We ran PBEsol on LiCd2AlSe4 [I-4] and found that its ε(0) is 9. When tetragonal Sr$_{2}$OPo [P4/nmm, tetragonal] is calculated with PBEsol, the ε(0) is 14. When rhombohedral Ba$_{2}$SrUO$_{6}$ [R$\bar{3}$, rhombohedral] is calculated with PBEsol+U+D4, the ε(0) is 23. We ran r2SCAN on 6H-Ba$_{4}$Ta$_{2}$O$_{9}$ [P6$_{3}$/m, hexagonal] (ε_[1$\bar{1}$00] = -1.2%, uniaxial) and found that its ε(0) is 17. We ran r2SCAN on RbReO4 [I41/a] (+3% biaxial strain in the (100) plane, other dimensions held) and found that its ε(0) is 5. We ran PBEsol on tetragonal ordered Mg$_{0.5}$Zn$_{0.5}$S [P$\bar{4}$m2, tetragonal] ((001) plane strained biaxially by +0.75%) and found that its ε(0) is 8. When tetragonal MgY$_{2}$SiN$_{4}$ [I$\bar{4}$2m, tetragonal] is calculated with PBEsol, the ε(0) is 13. We ran PBEsol on rhombohedral Sc$_{2}$Y$_{2}$GaN$_{5}$ [R$\bar{3}$m, rhombohedral] (remark: doubtful) and found that its ε(0) is 65. When trigonal disodium hexafluorozirconate [P$\bar{3}$1m, trigonal] is calculated with PBEsol, the ε(0) is 6. When orthorhombic BaGa$_{2}$Se$_{2}$Te$_{2}$ [Cccm, orthorhombic] is calculated with PBEsol (remark: doubtful), the ε(0) is 12. When rhombohedral Sr$_{2}$CuO$_{2}$I [R$\bar{3}$m, rhombohedral] is calculated with PBEsol, the ε(0) is 8. We ran PBEsol on monoclinic AuP$_{3}$O$_{8}$ [C2/m, monoclinic] and found that its ε(0) is 6. When NaC9H7O7 [P-1] is calculated with r2SCAN, the ε(0) is 4. When InAlSe2 [I-42d] is calculated with PBEsol, the ε(0) is 27. When H8NC3Cl [P21/c] (+1.2% uniaxial strain along [010]) is calculated with PBEsol, the ε(0) is 4. We ran PBEsol on rhombohedral MgPbSSe [R3m, rhombohedral] (ε_[0001] = -2.4%, uniaxial) (remark: doubtful) and found that its ε(0) is 38.